Compound, System, Theory, Result
hydroxylated alpha-Al2O3 (0001) surface with 15.3 bridging OH groups per square nanometre, "reaction O-Al(OiPr)2* + H2O → O-Al(OH)(OiPr)* + iPrOH (co-reactant's ligand exchange; following O-H* + Al(OiPr)3 → O-Al(OiPr)2* + iPrOH; the grafted Al is bonded to one O and two OH of the surface), 1.37 nm² cell", r²SCAN+rVV10, H-O distance at the transition state (a bond that the reaction forms) 1.16 Å; Al-O distance at the transition state (a bond that the reaction forms) 1.93 Å; O-H distance at the transition state (a bond that the reaction breaks) 1.27 Å; Al-O distance at the transition state (a bond that the reaction breaks) 2.05 Å; lower bound on the transition state's imaginary frequency 604 cm-1
β-Si3N4(0001) terminated with 6.0 NH2 and 6.0 NH groups per nm², "reaction N-H* + Cu(dmap)2 → N-Cu(dmap)* + Hdmap (first ligand exchange; dmap = 1-dimethylamino-2-propoxo), 1.50 nm² cell", r²SCAN+rVV10, H-O distance at the transition state (a bond that the reaction forms) 1.15 Å; Cu-N distance at the transition state (a bond that the reaction forms) 2.01 Å; N-H distance at the transition state (a bond that the reaction breaks) 1.39 Å; Cu-O distance at the transition state (a bond that the reaction breaks) 2.04 Å; Cu-N distance at the transition state (a bond that the reaction breaks) 2.57 Å; lower bound on the transition state's imaginary frequency 735 cm-1